First-principles data

The Na–N complex (Na$_{\mathrm{Zn}}$–N$_{\mathrm{O}}$) in B4 ZnO (charge -1, C3v symmetry, local vibrational mode: the highest of 2, 2-fold degenerate) was studied in r2SCAN meta-GGA (remark: its lab check passed, but had no case like this), where its Δω$_{harm}$ (¹⁴N → ¹⁵N at the defect N) equals -17.1 cm-1. A surface Rh atom (bonded to 9 Rh, and to Mo of the adsorbate; level with the adsorbate-free surface's top heavy atom) beside intact adsorbed MoOCl4 on clean Rh(111) (adsorbed at an areal density of 1.01/nm²) was studied in r2SCAN ΔSCF on r2SCAN+rVV10 geometries (remark: its lab check passed, but had no case like this; at best metastable, as a reacted form is lower), where its Rh 3d5/2 core-level binding energy (CLBE, Fermi-level reference, aligned to one measured peak) equals 306.55 eV, its E$_{B}$(Rh 3d5/2) − E$_{B}$(substrate Rh 3d5/2) equals -0.67 eV, its initial-state Rh 3d5/2 chemical shift referenced to the substrate signal equals -0.87 eV and its final-state relaxation term in BE(Rh 3d5/2) − BE(substrate Rh 3d5/2) equals 0.20 eV. Within r2SCAN meta-GGA, dissolved Ti in ZrC [Fm-3m] (rich limits set by the pure elements or spontaneous vacancies, ignoring other compounds) (remark: this method missed its lab check; this route is in doubt) is found to have a Q (V_Zr mechanism, equilibrium, Zr-rich, from the most stable site) of 12.00 eV and an activation energy for Zr-vacancy-mediated diffusion at equilibrium under C-rich conditions, referenced to the most stable site of 10.85 eV. Ga on Zr's site next to La on Zr's site in monoclinic ZrO2 [P21/c] (charge -1, spin 1/2, about C1 symmetry, nucleus: La with 7 O at 2.24 to 2.52 Å, part of the defect, 4.44 Å from the atom with the most spin) was studied in DD-PBE0 on HSE06 geometries (remark: this charge is never the stable one), where its atomic spin population (Voronoi partitioning) equals 0.014 electrons. Within optB88-vdW//rev-vdW-DF2, Ru(cymene)(tmm) adsorbed on Ru(0001) precovered with 3.8 NH per nm² (1.59 nm² cell, cymene: p-cymene, tmm: trimethylenemethane) (remark: the same calculation in rev-vdW-DF2 missed its lab check on clean surfaces) is found to have an adsorption energy E$_{ads}$ (negative = bound) of -0.95 eV and an adsorption energy difference from the bare surface (positive if weaker) of 0.79 eV. Within RPBE//r2SCAN+rVV10, the removal of one surface atom as SiI2(g) on Si(110), with one H on each top Si atom, after replacing 7.2 H per nm² by I (1.25 nm² cell) (remark: not checked against measurements; a rebuilt layer, which a real surface needn't reach; an upper bound) is found to have a removal energy at the easiest site found, with any ligands taken from the surface of 1.93 eV. Within DD-PBE0 on HSE06 geometries, Ti-site W (W$_{\mathrm{Ti}}$) in rutile TiO$_{2}$ (charge 0, spin 1, about Cs symmetry, nucleus: O with 3 Ti at 1.88 to 2.03 Å, 2.03 Å from the atom with the most spin) is found to have a ¹⁷O A$_{iso}$ of 2.73 MHz, an axial component of the ¹⁷O hyperfine tensor, (A∥ − A$_{iso}$)/2 of -1.35 MHz, a ¹⁷O NQCC of 1.21 MHz and an atomic spin population (Voronoi partitioning) of 0.013 electrons. the gas-phase reaction Hf(CH3O)3Cp + SiF(OH)(OSiH3)2 → Hf(OSiF(OSiH3)2)(CH3O)2Cp + CH3OH (second reactant: a molecular model of a silanol beside a fluoride; surface modeled: silica) was studied in ωB97M-V//ωB97X-D3(BJ) (remark: not checked against measurements), where its Gibbs free energy of the products relative to the reactants at 100 °C and 1 bar equals -19.3 kJ/mol, its Gibbs free energy of the products relative to the reactants at 200 °C and 1 bar equals -14.2 kJ/mol, its Gibbs free energy of the products relative to the reactants at 300 °C and 1 bar equals -9.0 kJ/mol and its Gibbs free energy of the products relative to the reactants at 400 °C and 1 bar equals -3.9 kJ/mol.